DFT results

Crystal; Space group; Functional; Remark; Excess enthalpy over a mechanical mixture of R-3m ScCuO2 and R-3m ScRbO2 [meV per atom]
Sc3RbCu2O6; C2/m; WC; doubtful: it includes the strain energy of another functional's geometry; 136.8